Relaxed structures from a DFT study of Mo on Zn's site in MgZn7Se8 (F-43m)

They can include metastable forms and reference structures, such as a clean host or a free molecule. Learned potentials proposed many of the starting structures, and made any amorphous part.

A periodic cell (Mg4MoSe32Zn27, atomic moments summing to 1.6 μB), relaxed in r2SCAN:
64
Lattice="0 11.4043 0 -11.4043 0 0 0 0 11.4043" pbc="T T T"
Mg -11.399 0.012 0.005
Zn -2.844 8.564 0.003
Se -4.262 1.439 1.418
Se -9.913 1.496 1.424
Se -7.148 4.257 1.446
Se -1.382 4.286 1.415
Se -9.969 7.15 1.414
Se -7.113 9.983 1.415
Se -4.236 7.164 1.454
Se -1.454 9.958 1.461
Zn -8.54 0.012 2.822
Zn -5.699 2.859 2.842
Zn -8.53 5.73 2.828
Zn -2.831 5.703 2.827
Zn -5.718 8.531 2.844
Zn -2.907 11.358 2.845
Mo -0.079 2.758 2.939
Zn 0 8.559 2.853
Se -7.156 1.468 4.234
Se -9.917 4.272 4.206
Se -1.451 7.159 4.238
Se -4.263 4.284 4.262
Se -7.127 7.132 4.279
Se -4.273 9.907 4.251
Se -9.974 10.001 4.258
Se -1.566 1.307 4.401
Mg -5.702 0.005 5.697
Zn -8.54 2.879 5.69
Mg -11.4 5.695 5.69
Zn -5.686 5.708 5.69
Zn -2.851 8.534 5.704
Zn -8.556 8.571 5.686
Zn -11.394 11.359 5.749
Zn -2.91 2.861 5.752
Se -9.973 1.443 7.107
Se -7.113 4.287 7.122
Se -4.279 7.129 7.133
Se -9.946 7.17 7.141
Se -4.274 1.45 7.199
Se -1.456 4.244 7.152
Se -7.165 9.952 7.152
Se -1.431 9.951 7.154
Zn -8.553 0.013 8.535
Zn 0 2.849 8.547
Zn -8.554 5.716 8.529
Zn -2.846 5.704 8.545
Zn -5.719 2.858 8.574
Zn -11.398 8.534 8.571
Zn -5.72 8.554 8.552
Zn -2.852 11.399 8.572
Se -1.452 1.463 9.946
Se -4.237 4.249 9.942
Se -7.169 7.163 9.943
Se -9.946 9.964 9.935
Se -7.125 1.421 9.973
Se -9.969 4.288 9.956
Se -1.428 7.127 9.981
Se -4.278 9.971 9.979
Zn -5.685 0.011 11.399
Zn -8.527 2.875 11.373
Zn -2.832 2.875 11.401
Zn -11.381 5.721 11.385
Mg -5.693 5.712 11.395
Zn -8.554 8.576 11.39

A periodic cell (Mg4MoSe32Zn27, charge -2), relaxed in r2SCAN with forces of up to 0.18 eV/Å left:
64
Lattice="0 11.4043 0 -11.4043 0 0 0 0 11.4043" pbc="T T T"
Mg -11.385 0.016 0.006
Zn -2.814 2.894 0.018
Mg -5.706 5.693 0.009
Zn -0.036 5.692 0.011
Zn -8.568 8.55 0.027
Zn -2.843 8.551 0.003
Zn -5.676 11.39 0.001
Se -4.263 1.433 1.41
Se -9.975 7.117 1.433
Se -7.101 9.962 1.431
Se -9.959 1.493 1.469
Se -7.161 4.241 1.462
Se -1.357 4.227 1.474
Se -4.245 7.16 1.462
Se -1.448 9.946 1.456
Zn -8.532 0.029 2.803
Zn -5.682 2.865 2.837
Zn -2.813 5.682 2.808
Zn -2.89 11.371 2.836
Zn -8.534 5.71 2.89
Zn -5.709 8.528 2.878
Zn -11.376 8.559 2.851
Mo -0.131 2.698 2.997
Se -7.132 1.463 4.239
Se -9.964 4.226 4.207
Se -1.447 7.165 4.237
Se -4.263 4.293 4.27
Se -7.107 7.136 4.324
Se -4.246 9.917 4.26
Se -9.953 9.998 4.261
Se -1.572 1.282 4.424
Mg -5.69 -0.001 5.702
Zn -8.534 2.898 5.673
Zn -2.89 2.87 5.738
Mg -11.386 5.694 5.685
Zn -5.677 5.702 5.717
Zn -2.828 8.543 5.715
Zn -8.544 8.579 5.695
Zn -11.379 11.374 5.737
Se -9.952 1.442 7.113
Se -7.101 4.27 7.142
Se -4.261 7.132 7.137
Se -1.414 9.958 7.148
Se -4.245 1.442 7.189
Se -1.45 4.248 7.165
Se -9.936 7.166 7.159
Se -7.142 9.939 7.165
Zn -8.54 0.005 8.528
Zn -5.708 2.823 8.578
Zn -11.376 2.853 8.55
Zn -8.567 5.674 8.555
Zn -2.842 5.705 8.559
Zn -5.7 8.537 8.569
Zn -0.004 8.528 8.577
Zn -2.829 11.391 8.563
Se -1.448 1.464 9.941
Se -4.244 4.241 9.945
Se -9.935 9.946 9.938
Se -7.104 1.377 9.969
Se -9.974 4.271 9.99
Se -1.448 7.135 9.976
Se -7.176 7.154 9.952
Se -4.261 9.969 9.976
Zn -8.529 2.813 11.392

A periodic cell (Mg4MoSe32Zn27, charge -2, atomic moments summing to 1.7 μB), relaxed in r2SCAN with forces of up to 0.17 eV/Å left:
64
Lattice="0 11.4043 0 -11.4043 0 0 0 0 11.4043" pbc="T T T"
Zn -0.023 5.682 0.022
Zn -8.592 8.565 0.012
Zn -2.848 8.57 0.017
Zn -5.68 11.403 0.014
Mg -0.038 0.114 0.105
Se -9.696 1.445 1.289
Se -4.27 1.444 1.414
Se -1.422 4.238 1.413
Se -9.98 7.115 1.435
Se -7.094 9.941 1.419
Se -7.13 4.297 1.47
Se -4.237 7.163 1.462
Se -1.451 9.939 1.466
Mo -0.106 2.455 2.721
Zn -8.487 0.016 2.828
Zn -2.821 0.031 2.836
Zn -5.682 2.876 2.841
Zn -2.815 5.68 2.819
Zn -11.38 8.563 2.848
Zn -8.591 5.669 2.908
Zn -5.704 8.522 2.874
Se -10.011 4.134 4.163
Se -1.436 7.152 4.238
Se -4.242 9.931 4.232
Se -7.127 1.477 4.256
Se -4.264 4.305 4.284
Se -7.154 7.143 4.295
Se -9.976 10.034 4.256
Se -1.596 1.361 4.459
Zn -0.022 0 5.737
Zn -8.571 2.89 5.672
Mg -11.372 5.646 5.65
Zn -5.703 5.735 5.69
Zn -2.844 8.535 5.687
Zn -8.58 8.587 5.689
Mg -5.69 11.392 5.701
Zn -2.909 2.892 5.795
Se -9.963 1.432 7.129
Se -7.13 4.297 7.112
Se -4.279 7.145 7.131
Se -9.97 7.168 7.136
Se -1.427 9.946 7.145
Se -4.283 1.449 7.202
Se -1.457 4.284 7.183
Se -7.184 9.962 7.163
Zn -2.831 0.005 8.549
Zn -11.385 2.866 8.539
Zn -5.732 2.867 8.545
Zn -8.56 5.729 8.525
Zn -5.71 8.58 8.545
Zn -2.855 5.734 8.573
Zn -0.007 8.532 8.585
Zn -8.587 11.401 8.585
Se -7.086 1.405 9.945
Se -1.457 1.48 9.924
Se -4.269 4.259 9.928
Se -7.178 7.189 9.937
Se -9.969 4.311 9.958
Se -1.436 7.132 10.004
Se -10.011 9.973 9.989
Se -4.262 9.982 9.974
Zn -8.427 2.942 11.309
Zn -2.84 2.88 11.395
Mg -5.699 5.74 11.392

A periodic cell (Mg4MoSe32Zn27, charge -1, atomic moments summing to 0.7 μB), relaxed in r2SCAN:
64
Lattice="0 11.4043 0 -11.4043 0 0 0 0 11.4043" pbc="T T T"
Mg -11.381 0.037 0.019
Zn -5.685 0.012 0.001
Zn -2.824 2.893 0.013
Zn -0.028 5.701 0.001
Zn -8.575 8.572 0.004
Zn -2.845 8.573 0.003
Se -4.262 1.439 1.42
Se -9.912 1.49 1.441
Se -7.147 4.259 1.443
Se -1.393 4.273 1.428
Se -9.976 7.136 1.418
Se -7.111 9.974 1.417
Se -4.239 7.171 1.452
Se -1.447 9.961 1.456
Zn -8.541 0.032 2.805
Zn -5.706 2.862 2.841
Zn -2.823 5.688 2.809
Zn -5.717 8.528 2.846
Mo -0.087 2.759 2.94
Zn -8.539 5.712 2.856
Zn -11.389 8.562 2.853
Zn -2.885 11.374 2.86
Se -7.147 1.464 4.238
Se -9.915 4.258 4.21
Se -1.448 7.161 4.232
Se -4.266 9.909 4.248
Se -4.262 4.282 4.264
Se -7.122 7.137 4.287
Se -9.967 10.007 4.26
Se -1.549 1.318 4.385
Mg -5.693 0.008 5.694
Zn -2.885 2.843 5.733
Zn -8.543 2.897 5.669
Mg -11.382 5.681 5.664
Zn -5.686 5.702 5.69
Zn -2.837 8.538 5.696
Zn -8.566 8.572 5.683
Zn -0.012 11.381 5.726
Se -9.967 1.442 7.1
Se -1.448 4.247 7.148
Se -7.11 4.284 7.131
Se -4.279 7.136 7.127
Se -9.955 7.169 7.143
Se -4.265 1.453 7.199
Se -7.166 9.955 7.15
Se -1.426 9.954 7.152
Zn -8.564 0.018 8.534
Zn -11.388 2.85 8.546
Zn -8.573 5.698 8.534
Zn -2.846 5.703 8.534
Zn -2.838 0.003 8.569
Zn -5.716 2.856 8.578
Zn -5.729 8.549 8.557
Zn -0.003 8.533 8.572
Se -1.449 1.469 9.946
Se -4.239 4.251 9.935
Se -7.182 7.16 9.946
Se -9.955 9.962 9.936
Se -7.121 1.415 9.969
Se -9.975 4.285 9.971
Se -1.443 7.134 9.973
Se -4.279 9.977 9.971
Zn -8.539 2.846 11.394
Mg -5.692 5.711 11.396

A periodic cell (Mg4MoSe32Zn27, charge -1, atomic moments summing to 2.6 μB), relaxed in r2SCAN:
64
Lattice="0 11.4043 0 -11.4043 0 0 0 0 11.4043" pbc="T T T"
Zn -8.543 2.843 0.012
Zn -8.574 8.552 0.014
Zn -5.701 11.382 -0.001
Mg -11.382 0.082 0.05
Se -1.487 4.349 1.285
Se -4.273 1.422 1.406
Se -7.13 4.262 1.431
Se -9.973 7.108 1.427
Se -7.136 9.978 1.422
Se -1.445 9.966 1.444
Se -9.961 1.56 1.523
Se -4.238 7.179 1.452
Zn -8.565 0.046 2.821
Zn -5.699 2.857 2.829
Zn -2.817 5.682 2.831
Zn -5.724 8.533 2.845
Zn -11.389 8.566 2.833
Zn -2.897 11.357 2.842
Zn -8.508 5.705 2.856
Mo -0.252 2.914 3.044
Se -7.132 1.454 4.235
Se -1.44 7.169 4.217
Se -4.278 9.904 4.247
Se -9.807 4.267 4.273
Se -4.271 4.279 4.256
Se -7.112 7.137 4.293
Se -9.963 9.995 4.261
Se -1.555 1.22 4.416
Mg -11.399 5.639 5.621
Mg -5.682 0.004 5.706
Zn -8.504 2.851 5.72
Zn -2.813 2.887 5.687
Zn -5.693 5.68 5.691
Zn -2.841 8.534 5.681
Zn -8.566 8.558 5.691
Zn -11.384 11.353 5.752
Se -9.96 1.429 7.125
Se -4.273 7.126 7.116
Se -9.972 7.155 7.133
Se -4.234 1.481 7.162
Se -7.101 4.278 7.154
Se -1.437 4.259 7.174
Se -1.424 9.93 7.153
Se -7.172 9.958 7.154
Zn -8.558 5.722 8.526
Zn -2.838 5.712 8.546
Zn -5.718 8.552 8.532
Zn -2.844 11.396 8.53
Zn -5.71 2.826 8.568
Zn -11.387 2.857 8.551
Zn -11.389 8.544 8.578
Zn -8.568 11.395 8.573
Se -1.455 1.456 9.927
Se -4.261 4.255 9.913
Se -7.174 7.178 9.94
Se -7.125 1.408 9.982
Se -9.949 4.28 9.961
Se -1.434 7.15 9.967
Se -9.963 9.967 9.978
Se -4.276 9.977 9.959
Zn -2.874 2.853 11.363
Zn -11.396 5.717 11.359
Mg -5.683 5.731 11.383
Zn -2.841 8.574 11.403

A periodic cell (Mg4MoSe32Zn27, charge +1, atomic moments summing to 2.5 μB), relaxed in r2SCAN:
64
Lattice="0 11.4043 0 -11.4043 0 0 0 0 11.4043" pbc="T T T"
Se -4.285 1.425 1.42
Se -9.898 1.518 1.445
Se -7.134 4.266 1.434
Se -1.394 4.289 1.412
Se -9.968 7.151 1.414
Se -7.131 9.988 1.416
Se -4.222 7.168 1.452
Se -1.451 9.964 1.456
Zn -5.704 2.866 2.836
Zn -8.502 5.75 2.798
Zn -5.717 8.536 2.837
Zn -0.013 8.553 2.841
Zn -2.932 11.334 2.823
Mo -0.07 2.78 2.918
Zn -2.876 5.723 2.884
Zn -8.526 11.379 2.883
Se -7.15 1.469 4.233
Se -9.902 4.252 4.184
Se -1.453 7.162 4.24
Se -4.285 4.281 4.278
Se -7.133 7.139 4.277
Se -4.269 9.905 4.252
Se -9.988 9.982 4.268
Se -1.562 1.324 4.383
Mg -5.692 0.005 5.697
Zn -8.526 2.818 5.728
Mg -11.402 5.707 5.693
Zn -5.707 5.722 5.705
Zn -2.856 8.534 5.716
Zn -8.549 8.572 5.707
Zn -2.933 2.881 5.777
Zn -11.385 11.347 5.761
Se -9.986 1.434 7.126
Se -1.451 4.248 7.145
Se -7.131 4.286 7.117
Se -4.279 7.126 7.135
Se -9.941 7.167 7.142
Se -7.154 9.956 7.149
Se -4.27 1.449 7.203
Se -1.432 9.953 7.152
Zn -8.55 5.726 8.537
Zn -2.833 5.713 8.541
Zn -5.712 8.56 8.546
Zn -8.547 11.397 8.535
Zn -5.717 2.866 8.569
Zn -0.013 2.861 8.554
Zn -11.391 8.539 8.565
Zn -2.856 11.389 8.573
Se -1.453 1.461 9.943
Se -4.222 4.251 9.938
Se -7.161 7.17 9.936
Se -9.941 9.963 9.939
Se -7.13 1.423 9.965
Se -9.967 4.288 9.955
Se -1.418 7.129 9.979
Se -4.278 9.97 9.98
Mg -11.401 0.009 11.398
Zn -2.877 2.818 11.382
Zn -8.499 2.902 11.352
Zn -11.356 5.737 11.369
Mg -5.676 5.726 11.382
Zn -8.55 8.569 11.381
Zn -2.832 8.567 11.397
Zn -5.706 11.4 11.384

A periodic cell (Mg4MoSe32Zn27, charge +3, atomic moments summing to 0.9 μB), relaxed in r2SCAN with forces of up to 0.26 eV/Å left:
64
Lattice="0 11.4043 0 -11.4043 0 0 0 0 11.4043" pbc="T T T"
Se -4.31 1.425 1.424
Se -9.985 7.159 1.418
Se -1.453 9.931 1.447
Se -7.134 9.978 1.419
Se -9.925 1.511 1.512
Se -7.157 4.246 1.458
Se -1.452 4.247 1.46
Se -4.245 7.167 1.452
Zn -8.473 5.812 2.748
Zn -2.951 11.299 2.735
Mo -0.009 2.877 2.825
Zn -0.029 8.544 2.848
Zn -5.712 2.852 2.85
Zn -5.704 8.551 2.852
Zn -2.952 5.794 2.956
Zn -8.472 11.29 2.96
Se -7.16 1.463 4.239
Se -1.399 1.496 4.205
Se -9.928 4.192 4.189
Se -1.458 7.171 4.249
Se -4.311 4.278 4.277
Se -7.132 7.132 4.282
Se -9.992 9.943 4.279
Se -4.235 9.943 4.252
Zn -5.717 5.726 5.728
Mg -0.043 5.744 5.74
Zn -8.539 8.542 5.734
Zn -2.873 8.534 5.723
Mg -5.699 11.393 5.711
Zn -8.472 2.744 5.814
Zn -2.953 2.968 5.808
Zn -11.287 11.275 5.831
Se -7.133 4.284 7.127
Se -4.292 7.133 7.135
Se -1.443 9.969 7.136
Se -9.992 1.427 7.161
Se -4.234 1.447 7.162
Se -1.452 4.255 7.174
Se -9.941 7.155 7.157
Se -7.164 9.949 7.157
Zn -5.705 2.848 8.549
Zn -2.877 5.713 8.543
Zn -0.029 2.856 8.563
Zn -8.537 5.733 8.551
Zn -11.395 8.534 8.571
Zn -5.72 8.557 8.551
Zn -8.542 11.372 8.563
Zn -2.871 11.382 8.572
Se -1.459 1.454 9.936
Se -4.247 4.248 9.938
Se -9.982 4.284 9.947
Se -7.159 7.166 9.941
Se -7.132 1.419 9.973
Se -1.452 7.124 9.981
Se -9.94 9.948 9.951
Se -4.292 9.972 9.973
Zn -2.953 2.748 11.312
Zn -8.467 2.956 11.293
Zn -11.3 5.808 11.298
Mg -5.702 5.718 11.389
Zn -8.538 8.553 11.375
Zn -2.877 8.563 11.391
Zn -5.717 11.377 11.382
Mg -0.042 11.366 11.363

A periodic cell (Mg8MoSe64Zn55, charge +2, atomic moments summing to 1.7 μB), relaxed in r2SCAN:
128
Lattice="-11.4043 0 11.4043 0 11.4043 11.4043 -11.4043 11.4043 0" pbc="T T T"
Zn -2.832 2.832 0.022
Mg -5.701 5.697 0.026
Zn -8.573 8.573 0.023
Zn -2.832 0.023 2.831
Zn -0.022 2.832 2.832
Zn -11.383 8.572 2.833
Zn -8.572 11.384 2.834
Zn -5.704 2.857 2.859
Zn -8.549 5.704 2.857
Zn -2.858 5.703 2.858
Zn -5.704 8.547 2.857
Se -4.278 4.275 4.278
Se -7.129 7.126 4.278
Se -9.977 9.975 4.283
Se -12.833 12.83 4.282
Zn -14.194 8.618 5.629
Zn -8.619 14.192 5.633
Mg -5.703 0.021 5.703
Zn -8.548 2.856 5.703
Zn -2.859 2.857 5.703
Mg -11.381 5.697 5.705
Zn -5.704 5.702 5.703
Mg -0.026 5.698 5.702
Zn -8.55 8.548 5.702
Zn -2.858 8.547 5.703
Zn -11.407 11.403 5.689
Mg -5.702 11.376 5.704
Se -7.129 4.275 7.129
Se -4.278 7.126 7.129
Se -12.834 9.974 7.137
Se -9.981 12.827 7.135
Se -9.943 7.16 7.163
Se -7.164 9.939 7.163
Se -15.648 12.865 7.163
Se -12.869 15.645 7.163
Zn -5.704 2.857 8.547
Zn -8.549 5.703 8.548
Zn -2.858 5.703 8.548
Zn -5.703 8.547 8.549
Zn -8.55 11.39 8.55
Zn -8.574 0.022 8.573
Zn -11.384 2.832 8.574
Zn -14.194 5.636 8.616
Zn -11.389 8.549 8.55
Zn -17.182 8.618 8.618
Zn -0.023 8.573 8.572
Zn -14.26 11.423 8.551
Zn -2.834 11.384 8.572
Zn -5.635 14.192 8.619
Zn -11.423 14.259 8.55
Zn -8.621 17.183 8.62
Se -7.163 7.16 9.943
Se -9.947 9.946 9.947
Se -12.861 12.859 9.949
Se -15.647 15.644 9.941
Se -9.978 4.279 9.978
Se -12.832 7.135 9.979
Se -15.674 9.975 9.977
Se -4.282 9.975 9.977
Se -18.529 12.83 9.978
Se -7.136 12.827 9.981
Se -9.98 15.673 9.98
Se -12.833 18.525 9.977
Zn -8.574 2.832 11.384
Zn -11.405 5.69 11.405
Mg -5.704 5.698 11.381
Zn -14.261 8.55 11.421
Zn -8.551 8.549 11.388
Zn -2.834 8.573 11.383
Zn -17.121 11.403 11.404
Mg -11.404 11.402 11.405
Zn -5.69 11.403 11.407
Zn -14.261 14.258 11.387
Zn -8.551 14.26 11.421
Zn -11.406 17.121 11.405
Mg -11.404 22.804 11.406
Se -12.833 4.28 12.834
Se -9.978 7.135 12.833
Se -18.528 9.974 12.834
Se -7.138 9.974 12.833
Se -15.675 12.827 12.83
Se -4.282 12.831 12.833
Se -18.571 15.643 12.842
Se -12.832 15.672 12.831
Se -9.977 18.525 12.833
Se -15.647 18.568 12.838
Se -15.648 7.16 12.868
Se -12.862 9.946 12.862
Se -21.352 12.86 12.863
Se -9.949 12.86 12.861
Se -7.164 15.645 12.869
Se -12.863 21.348 12.864
Zn -8.617 5.635 14.194
Zn -5.632 8.617 14.193
Zn -17.178 14.191 14.191
Zn -14.191 17.182 14.189
Zn -11.423 8.549 14.26
Zn -14.261 11.388 14.26
Zn -8.552 11.423 14.26
Zn -11.389 14.259 14.26
Se -12.868 7.16 15.648
Se -15.647 9.939 15.647
Se -18.568 12.838 15.647
Se -7.163 12.865 15.648
Se -21.373 15.643 15.643
Se -9.942 15.644 15.647
Se -12.838 18.567 15.647
Se -15.644 21.374 15.643
Se -9.977 9.974 15.673
Se -12.83 12.827 15.674
Se -15.688 15.69 15.688
Se -18.509 18.511 15.708
Zn -11.404 11.403 17.12
Mo -17.104 17.086 17.109
Zn -8.619 8.617 17.18
Zn -14.192 14.191 17.176
Se -12.833 9.975 18.528
Se -9.978 12.83 18.529
Se -18.527 15.693 18.524
Se -15.704 18.515 18.51
Se -15.647 12.839 18.569
Se -12.842 15.642 18.571
Se -21.377 18.567 18.568
Se -18.571 21.373 18.57
Se -12.863 12.859 21.353
Se -15.644 15.643 21.373
Se -18.567 18.566 21.377
Se -21.351 21.347 21.351

A periodic cell (Mg8MoSe64Zn55), relaxed in r2SCAN with forces of up to 0.12 eV/Å left:
128
Lattice="-11.4043 0 11.4043 0 11.4043 11.4043 -11.4043 11.4043 0" pbc="T T T"
Zn -2.85 2.852 0
Mg -11.403 11.403 -0.001
Zn -2.848 0.003 2.849
Zn -5.702 2.853 2.849
Zn -8.553 5.705 2.849
Zn -11.403 8.557 2.85
Zn 0.001 2.852 2.852
Se -4.275 4.275 4.276
Se -7.128 7.128 4.276
Se -9.978 9.981 4.277
Se -12.827 12.829 4.277
Zn -8.554 2.852 5.701
Zn -2.849 2.853 5.703
Mg -11.405 5.702 5.701
Zn -5.702 5.704 5.702
Zn -14.248 8.562 5.696
Zn -8.553 8.557 5.702
Mg -17.105 11.402 5.702
Zn -11.404 11.406 5.703
Mg -5.701 11.406 5.702
Zn -8.558 14.25 5.701
Mg -11.401 17.104 5.703
Se -7.128 4.275 7.128
Se -4.275 7.128 7.129
Se -12.831 9.976 7.126
Se -9.977 12.831 7.127
Se -9.944 7.163 7.16
Se -7.163 9.946 7.163
Se -15.646 12.865 7.16
Se -12.864 15.646 7.164
Zn -8.553 0.002 8.552
Zn -11.404 2.853 8.552
Zn -5.702 2.852 8.554
Zn -14.244 5.695 8.563
Zn -8.553 5.705 8.554
Zn -2.849 5.705 8.553
Zn -17.113 8.562 8.56
Zn -11.403 8.554 8.552
Zn -5.702 8.557 8.553
Zn -14.257 11.407 8.553
Zn -8.551 11.406 8.553
Zn -5.697 14.249 8.561
Zn -11.405 14.258 8.553
Zn -8.559 17.111 8.558
Se -7.158 7.163 9.945
Se -9.941 9.943 9.942
Se -12.865 12.866 9.944
Se -15.644 15.648 9.943
Se -9.978 4.275 9.978
Se -12.829 7.13 9.979
Se -15.682 9.978 9.978
Se -4.276 9.98 9.978
Se -18.532 12.829 9.978
Se -7.126 12.831 9.978
Se -9.977 15.686 9.977
Se -12.827 18.532 9.979
Zn -8.553 2.852 11.404
Zn -11.404 5.701 11.405
Zn -19.957 8.555 11.404
Zn -14.257 8.555 11.404
Zn -8.552 8.553 11.404
Zn -2.849 8.557 11.403
Zn -17.108 11.405 11.404
Mg -11.404 11.403 11.404
Zn -5.702 11.405 11.405
Zn -14.257 14.258 11.405
Zn -8.553 14.259 11.404
Mg -17.104 17.105 11.406
Zn -11.405 17.107 11.405
Mg -5.702 17.105 11.402
Se -12.829 4.275 12.831
Se -9.978 7.13 12.831
Se -18.532 9.979 12.83
Se -7.125 9.976 12.833
Se -15.681 12.829 12.83
Se -4.276 12.829 12.829
Se -12.832 15.687 12.832
Se -9.979 18.532 12.828
Se -15.647 7.162 12.862
Se -12.868 9.943 12.864
Se -21.348 12.865 12.862
Se -9.943 12.867 12.863
Se -18.567 15.645 12.86
Se -7.163 15.646 12.864
Se -15.644 18.569 12.855
Se -12.864 21.349 12.864
Zn -8.563 5.694 14.244
Zn -5.693 8.563 14.247
Zn -17.111 14.25 14.248
Zn -14.249 17.115 14.25
Zn -14.255 5.704 14.255
Zn -17.106 8.556 14.255
Zn -11.407 8.555 14.255
Zn -19.956 11.408 14.256
Zn -14.256 11.405 14.255
Zn -8.554 11.407 14.256
Zn -11.405 14.258 14.255
Se -12.861 7.162 15.648
Se -15.645 9.946 15.645
Se -18.564 12.862 15.648
Se -7.159 12.864 15.646
Se -21.35 15.645 15.646
Se -9.943 15.648 15.644
Se -12.856 18.569 15.645
Se -15.642 21.357 15.643
Se -9.977 9.976 15.681
Se -12.831 12.83 15.681
Se -15.679 15.678 15.679
Se -18.536 18.535 15.673
Zn -14.255 8.555 17.106
Zn -8.559 8.561 17.111
Zn -11.404 11.405 17.106
Zn -14.248 14.25 17.111
Mo -17.108 17.096 17.11
Se -12.829 9.98 18.531
Se -9.979 12.829 18.531
Se -18.53 15.679 18.534
Se -15.675 18.534 18.538
Se -15.646 12.861 18.565
Se -12.859 15.646 18.567
Se -21.353 18.566 18.566
Se -18.568 21.353 18.567
Zn -11.404 8.555 19.956
Zn -14.255 11.407 19.956
Se -12.861 12.864 21.349
Se -21.346 21.35 21.347
Se -15.644 15.646 21.352
Se -18.566 18.567 21.352

A periodic cell (Mg8MoSe64Zn55, charge -1, atomic moments summing to 3.9 μB), relaxed in r2SCAN:
128
Lattice="-11.4043 0 11.4043 0 11.4043 11.4043 -11.4043 11.4043 0" pbc="T T T"
Mg -11.401 11.406 0.005
Zn -11.407 8.554 2.86
Zn -14.257 11.405 2.86
Se -4.274 4.276 4.277
Se -7.127 7.129 4.278
Se -9.975 9.981 4.277
Se -12.827 12.833 4.277
Zn -5.701 5.705 5.705
Zn -14.255 8.553 5.728
Zn -8.556 8.559 5.708
Zn -11.409 11.401 5.708
Zn -8.56 14.248 5.727
Zn -14.252 14.255 5.707
Se -7.128 4.276 7.133
Se -4.274 7.13 7.133
Se -12.819 9.991 7.133
Se -10.002 12.807 7.135
Se -9.948 7.16 7.162
Se -7.16 9.949 7.165
Se -15.648 12.861 7.161
Se -12.86 15.648 7.165
Zn -11.407 2.861 8.555
Zn -14.255 5.728 8.552
Zn -8.556 5.709 8.561
Zn -17.084 8.554 8.553
Zn -11.411 8.558 8.558
Zn -5.705 8.56 8.561
Zn -19.949 11.405 8.554
Zn -14.253 11.401 8.558
Zn -8.561 11.408 8.56
Zn -11.404 14.249 8.56
Zn -5.718 14.241 8.576
Zn -17.103 14.255 8.559
Zn -14.251 17.107 8.559
Zn -8.566 17.091 8.576
Se -9.948 9.943 9.946
Se -12.863 12.857 9.948
Se -9.976 4.275 9.985
Se -12.818 7.133 9.991
Se -7.158 7.161 9.955
Se -15.677 9.991 9.99
Se -4.272 9.979 9.985
Se -18.533 12.833 9.985
Se -7.137 12.808 10.003
Se -15.645 15.648 9.951
Se -10.001 15.673 10.002
Se -12.829 18.536 9.985
Zn -14.258 2.861 11.402
Zn -11.408 5.712 11.402
Zn -19.949 8.552 11.402
Zn -14.253 8.558 11.397
Zn -8.56 8.559 11.411
Zn -17.101 11.402 11.402
Mg -11.405 11.4 11.405
Zn -5.706 11.406 11.408
Zn -14.25 14.249 11.409
Zn -19.949 14.267 11.419
Zn -8.56 14.251 11.406
Mg -17.103 17.107 11.424
Zn -11.404 17.106 11.408
Zn -14.261 19.955 11.417
Se -12.828 4.275 12.833
Se -9.999 7.134 12.812
Se -18.533 9.981 12.833
Se -7.135 10 12.813
Se -15.675 12.808 12.81
Se -4.272 12.831 12.831
Se -12.808 15.673 12.812
Se -9.978 18.536 12.832
Se -15.648 7.16 12.86
Se -12.864 9.943 12.86
Se -21.348 12.865 12.867
Se -9.949 12.858 12.863
Se -18.563 15.648 12.875
Se -7.162 15.647 12.862
Se -15.642 18.568 12.873
Se -12.86 21.353 12.867
Zn -5.716 8.578 14.245
Zn -14.248 11.408 14.249
Zn -14.233 17.093 14.248
Zn -14.251 5.709 14.253
Zn -8.561 5.726 14.251
Zn -17.102 8.559 14.253
Zn -11.402 8.56 14.251
Zn -19.949 11.416 14.265
Zn -8.559 11.404 14.254
Zn -17.084 14.248 14.253
Zn -11.406 14.25 14.253
Zn -22.8 14.267 14.264
Zn -5.704 14.255 14.254
Zn -8.555 17.107 14.253
Se -15.645 9.949 15.649
Se -15.564 15.575 15.586
Se -9.945 15.646 15.647
Se -12.86 18.57 15.65
Se -18.64 18.654 15.58
Se -15.639 21.351 15.649
Se -12.858 7.161 15.651
Se -10.001 10 15.677
Se -12.807 12.807 15.676
Se -18.563 12.868 15.652
Se -7.159 12.861 15.65
Se -21.342 15.646 15.651
Mo -17.161 17.068 17.047
Zn -14.25 8.559 17.106
Zn -8.573 8.577 17.099
Mg -17.104 11.416 17.109
Zn -11.404 11.407 17.109
Zn -14.234 14.238 17.099
Zn -8.555 14.254 17.107
Mg -22.793 17.106 17.109
Mg -11.414 17.104 17.107
Mg -17.106 22.795 17.107
Se -12.829 9.979 18.541
Se -9.978 12.831 18.54
Se -15.645 12.865 18.572
Se -18.629 15.581 18.645
Se -12.863 15.645 18.572
Se -21.346 18.567 18.573
Se -15.623 18.59 18.591
Se -18.568 21.35 18.573
Zn -14.26 11.413 19.958
Zn -22.803 19.954 19.957
Se -15.642 15.646 21.348
Se -12.859 12.864 21.355
Se -18.566 18.569 21.351
Se -21.348 21.352 21.354
Mg -17.106 17.104 22.796
